Within HSE06, AgLaOTe (#129) is found to have an electronic dielectric constant of 7.03, a n of 2.65, a Δn of 0.068, a sub-gap reflectivity R of 0.204 and an electronic polarisability of 14.3 Å³ per formula unit.

Within r2SCAN, defect chalcopyrite Ga2MnSe4 is found to have a specific heat (300 K) of 0.325 J g⁻¹ K⁻¹.

Within r2SCAN + spin-orbit coupling, electrons in Nb4AlC3 (P63/mmc) (remark: The undoped crystal's own electrons and holes change the coefficient by 10 μV/K or more up to 10²⁰ per cm³ at 300 K, up to 10²¹ at 600 K and up to 10²¹ at 900 K, and the second set's often at heavier doping and lower temperature too. Those values hang on the overlap, and on giving electrons and holes the same relaxation time. r2SCAN can close a real gap. HSE06 gives these bands no gap) is found to have a S (300 K, doping 1e+18 cm⁻³) of -13 uV/K, a S (300 K, doping 1e+19 cm⁻³) of -13 uV/K, a S (300 K, doping 1e+20 cm⁻³) of -13 uV/K and a S (300 K, doping 1e+21 cm⁻³) of -13 uV/K.

Zr5Te4 (#87) was studied in r2SCAN, where its thermal pressure coefficient along the a axis at 300 K equals 2.2 MPa/K, its b-axis thermal pressure coefficient at 300 K equals 2.2 MPa/K and its thermal pressure coefficient along the c axis at 300 K equals 2.5 MPa/K.